Calculated properties

HSE06 run on Br4CsRb3 (space group No. 221) finished: calculated energy gap = 5.39 eV
r2SCAN+U+rVV10 run on I4MnV (space group No. 10) finished: abs(CQ) for V = 0.247 MHz, highest ν_NQR(V) = 0.048 MHz
r2SCAN run on Cu2MgRhSc4 (space group No. 166) finished: product of resistivity and electron mean free path along the least favourable axis = 15.9 ×10⁻¹⁶ Ω m²
r2SCAN+rVV10 run on Ac2CdCl8 (space group No. 12) finished: electron effective mass parallel to the layers = 0.78 mₑ, electron density-of-states effective mass = 1.0 mₑ, effective DOS Nc (T = 300 K) = 2.7e+19 cm^-3, energy separation to the next conduction band = 0.60 eV, effective mass of a hole (m*h) = 5.4 mₑ, hole effective mass parallel to the layers = 4.4 mₑ
r2SCAN run on MgIrIn (space group Pmmm) finished: V/N = 20.4 Å3/atom
r2SCAN run on BaCu2O5Y (space group No. 123) finished: logarithmic volume derivative of the magnetic moment = 0.63, hydrostatic bulk modulus = 142 GPa
r2SCAN+rVV10 run on CaCl8Mg2Sn (space group No. 10) finished: E(VB) − E(VB−1) = 1.46 eV
r2SCAN+rVV10 run on AuAlTe2 (space group Pccm) finished: DOS-weighted average of E − E_VBM over occupied Te 5p states = -2.70 eV